rVV10 predicts that an atomically thin sheet of hafnium disulfide [R-3m, rhombohedral] (3 monolayers) has a hole effective mass (harmonic mean over directions) of 0.281 m0.

DFT-HSE06 gives a neutral Bi vacancy in CaRuBi2O8 [P2/m] (24-atom cell) an electronic density of states near the Fermi level (within about 0.4 eV) of 0.172 states/eV per atom.

HSE06+D3 gives Hf3TiS4Se4 [Cm, monoclinic] an a-axis length of 13.90 angstrom, a length of lattice vector b of 3.628 angstrom, a length of lattice vector c of 12.54 angstrom, a density of 6.065 g/cm3, a mean nearest-neighbour (NN) spacing of 2.525 angstrom and a conventional-cell β of 117.1 deg.

r²SCAN+D3(BJ) predicts that a sheet of AgGaP2S6 [C2] (1 layer) has a heat of formation of -0.4 eV per atom.